According to PBEsol ΔSCF on r2SCAN+rVV10 geometries, a surface Zn atom (bonded to 4 O; 1.2 Å below the adsorbate-free surface's top heavy atom; one of 3 alike) beside the adsorbed product of the step O-H* + GaMe3 → O-GaMe2* + CH4 on hydroxylated wurtzite ZnO(0001) (5.6 bridging OH/nm²) (adsorbed at a surface density of 0.92 × 10¹⁴ per cm²) (remark: its lab check passed, but had no case like this; the slab has an unscreened polarization field; the slab's own field lowers the top's lines by roughly 0.2 eV against the substrate's; its calibration, in a metal, may not carry over; the product may have lower forms) has a Zn 2p3/2 core ionization energy (relative to the vacuum level of the surface with no adsorbate, calibrated using one experimental peak) of 1024.58 eV. According to PBEsol ΔSCF on r2SCAN+rVV10 geometries, a surface Zn atom (bonded to 3 O, and to O of the adsorbate; 1.5 Å below the adsorbate-free surface's top heavy atom) beside intact adsorbed AlMe2(OiPr) on pristine am-InGaZnO₄ surface (adsorbed at a surface density of 0.86 × 10¹⁴ per cm²) (remark: its lab check passed, but had no case like this; one small patch, and a learned potential made the glass; its calibration, in a metal, may not carry over) has a Zn 2p3/2 core ionization energy (relative to the vacuum level of the surface with no adsorbate, calibrated using one experimental peak) of 1027.10 eV.